crystal & symmetry & system & method & result \\
\hline
RbNaZn2As2 & P-3m1 & - & GAM & lowest Γ-point phonon frequency excluding acoustic modes (imaginary reported as negative) 42.91 1/cm \\
CrV4 & I4/m & - & PBEsol & lowest Γ-point phonon frequency excluding acoustic modes (imaginary reported as negative) 206.8 1/cm \\
rhombohedral beta-CCuNS & - & +1% uniaxial strain along [11-20] & r2SCAN & lowest Γ-point phonon frequency excluding acoustic modes (imaginary reported as negative) 118.2 1/cm; average high-frequency dielectric constant 4.580; mean long-wavelength refractive index 2.140 \\
Mn3Nb2V & P4/mmm & - & PBEsol & lowest Γ-point phonon frequency excluding acoustic modes (imaginary reported as negative) 101.0 1/cm \\
Cu3Sn & P6_3/mmc & +2% biaxial strain in the (0001) plane & HSE06 & lowest Γ-point phonon frequency excluding acoustic modes (imaginary reported as negative) 78.53 1/cm \\
As4Ga2SnZn & I-42m & - & r2SCAN & lowest Γ-point phonon frequency excluding acoustic modes (imaginary reported as negative) 73.44 1/cm; isotropic average of the lattice thermal conductivity tensor at 300 K 21.88 W/m·K; κph ∥ c at 300 K 21.83 W/m·K; isotopically pure lattice thermal conductivity κ_pure at 300 K, averaged over x, y and z 22.49 W/m·K \\
Al4Ga3InLa2 & Amm2 & +0.8% uniaxial strain along [001] & SevenNet-l3i5 (machine-learned potential) & lowest Γ-point phonon frequency excluding acoustic modes (imaginary reported as negative) 41.03 1/cm \\
AlCu2Sr & R-3m & - & PET-MAD-S 1.6 (machine-learned potential) & lowest Γ-point phonon frequency excluding acoustic modes (imaginary reported as negative) 73.58 1/cm \\
Bi2Cl2STe & P3m1 & - & LDA & lowest Γ-point phonon frequency excluding acoustic modes (imaginary reported as negative) 20.61 1/cm \\
Co2SnZn & Fm-3m & +2.4% biaxial strain in the (110) plane, other dimensions held & r2SCAN & lowest Γ-point phonon frequency excluding acoustic modes (imaginary reported as negative) 148.0 1/cm \\
Co2NbNi & P4/mmm & - & r2SCAN & lowest Γ-point phonon frequency excluding acoustic modes (imaginary reported as negative) 178.1 1/cm \\
AlGa2In3Sb6 & P-4m2 & - & PBEsol & lowest Γ-point phonon frequency excluding acoustic modes (imaginary reported as negative) 32.86 1/cm; isotropic average of the lattice thermal conductivity tensor at 300 K 10.54 W/m·K; lattice thermal conductivity perpendicular to the c axis at 300 K 11.64 W/m·K; κph ∥ c at 300 K 8.342 W/m·K; isotopically pure lattice thermal conductivity κ_pure at 300 K, averaged over x, y and z 10.62 W/m·K \\
F8Sn2Zr & C2/m & -2.4% biaxial strain in the (001) plane & rVV10 & lowest Γ-point phonon frequency excluding acoustic modes (imaginary reported as negative) 42.92 1/cm \\
AlHfRh4Zn2 & P4/mmm & - & PET-MAD-S 1.6 (machine-learned potential) & lowest Γ-point phonon frequency excluding acoustic modes (imaginary reported as negative) 115.3 1/cm \\
AlGaIn2P4 & Pm & - & PET-OMAD-S (machine-learned potential) & lowest Γ-point phonon frequency excluding acoustic modes (imaginary reported as negative) 49.54 1/cm \\
Ge2LaPdSi & I4mm & +1% biaxial strain in the (100) plane & MACE-MPA-0 (machine-learned potential) & lowest Γ-point phonon frequency excluding acoustic modes (imaginary reported as negative) 84.66 1/cm \\